DFT results

crystal	system	method	remark	result
gaseous CuCl(N2)	name: chloro(dinitrogen)copper	binary-encounter-Bethe (BEB) theory on Hartree-Fock orbitals with an ωB97M-V threshold	not checked against measurements; Hartree-Fock's electronic state may differ from DFT's	total electron ionization cross section at 10 eV 0.0266 Å²; total electron ionization cross section at 12 eV 0.600 Å²; total electron ionization cross section at 15 eV 1.54 Å²; total electron ionization cross section at 20 eV 3.07 Å²; total electron ionization cross section at 30 eV 5.54 Å²; total electron ionization cross section at 50 eV 7.92 Å²
O-deficient site (V_O) with 2 F added, close to the a-HfO2/a-In2O3 interface	6.5 Å into the amorphous In2O3 from interface 1	TASK	one site in one model; the glass itself may hold the carrier; the same calculation in HSE06 missed its lab check	(+1/0) charge transition level above the VBM of amorphous In2O3 0.25 eV
formation of CHC* and CH* from CHCCH* on the Ni/Si-terminated (111) facet of NiSi already carrying 10.4 Si adatoms per nm²	1.16 nm² cell	r2SCAN+rVV10//rev-vdW-DF2	the same calculation in rev-vdW-DF2 missed its lab check on clean surfaces' barriers; the surface itself rearranges	activation barrier relative to the adsorbed reactant 2.26 eV; reverse activation barrier from the separately adsorbed products 2.69 eV; ETS(covered) − ETS(clean), both relative to the gas phase 0.62 eV
LuMo6Se8 Chevrel phase	r2SCAN structure	HSE06 + Boltzmann transport with a constant mean free path	not checked against measurements	transverse ordinary magnetoresistance Δρ/ρ0 (three-axis mean, B × mean free path = 100 T·nm) 1.4 %; transverse ordinary magnetoresistance Δρ/ρ0 (three-axis mean, B × mean free path = 1000 T·nm) 41 %; orbital Δρ∥/ρ0 averaged over three axes at Bℓ = 100 T·nm 0.67 %; orbital Δρ∥/ρ0 averaged over three axes at Bℓ = 1000 T·nm 26 %
gaseous Ru(cod)(C7H7F) (C7H7F has SMILES Cc1ccc(F)cc1)	from the crystal with space group P21/c, 4 formula units per primitive cell, an ordered model of a disordered crystal	rev-vdW-DF2	-	molecular dipole moment 2.65 D; mean Ru-C bond length 2.206 Å
amorphous HfO2 capped with amorphous La2O3	O atom (bonded to 2 Hf at 2.08 Å and 1 La at 2.57 Å; 0.3 Å into the amorphous La2O3 from the interface) in a stack	hybrid DFT (HSE06)	one small model of the interface	ground-state O partial charge from intrinsic atomic orbitals -0.80 e
B2H6 adsorbed on hydroxylated α-Al2O3(0001) with 15.3 × 10¹⁴ bridging OH per cm²	coverage 0.73 per nm², intact	ωB97M-V//r2SCAN+rVV10	not checked against measurements	electronic adsorption energy ΔE_ads, exothermic negative -0.42 eV
gaseous Ti(C5Me5)2(OtBu)	from the crystal with space group P21/c, 4 formula units per primitive cell	rev-vdW-DF2	-	molecular dipole moment 0.48 D; mean Ti-O bond length 1.866 Å; mean Ti-C bond length 2.432 Å
OH- and H-covered (10-10) face of GaN (one OH on each topmost gallium, one H on each topmost nitrogen)	etch step *Ga + *OH + HBr(g) → *Ga-Br + H2O(g) (HBr turning OH into H2O), 0.99 nm² cell	r2SCAN+rVV10	the saddle covers only a later part of the step	zero-point correction to the activation barrier (from the start of the path) 0.01 eV; ΔZPE (separated reactants → TS) 0.15 eV
one Bi atom on free-standing monolayer 1H-WSe2 with O in place of one Se of the upper face	at the transition state for passing through	r2SCAN+rVV10	-	z (mid-plane of the sheet = 0) -1.08 Å; Bi Bader charge 0.63 e; Hirshfeld spin population of Bi, N↑ − N↓ 0.18 μ_B; total magnetic moment 1 μ_B; nearest-neighbor Bi–Se distance 2.59 Å; nearest-neighbor Bi–W distance 2.65 Å
Be-substituted rocksalt MgO (8 Be_Mg per 16-f.u. cell)	one quasi-random cell, stress-free, space group P1, pseudocubic axes a ≤ b ≤ c	DFT (LDA)	the same calculation in r2SCAN+rVV10 missed its lab check; the rock-salt cell is probably only metastable	polar soft-mode frequency ωSM along a 114 cm-1; frequency of the b-polarised soft phonon 114 cm-1; ω_soft (E ∥ c) 120 cm-1; ratio of the soft-mode dielectric strength to the ionic permittivity along a 0.40; soft-mode fraction of the ionic dielectric tensor component ε_ion,bb 0.07; fraction of the c-axis ionic permittivity due to the soft mode 0.11
Si(100)-(2×1), with one OH and one H on each dimer, and every OH on the same side of the row	etch step (*Si)2(*SiH)Si(OH) + H2O(g) → (*Si)2Si(OH)2 + *SiH2 (H2O breaking the Si-Si dimer bond), 1.18 nm² cell	r2SCAN+rVV10	-	r(Si-O) at the TS, bond formed 1.87 Å; r(Si-H) at the TS, bond formed 2.24 Å; O-H separation at the saddle point (bond broken in the reaction) 1.00 Å; Si–Si distance at the saddle point, bond broken by the reaction 3.22 Å; lower bound on the imaginary frequency of the transition state 175 cm-1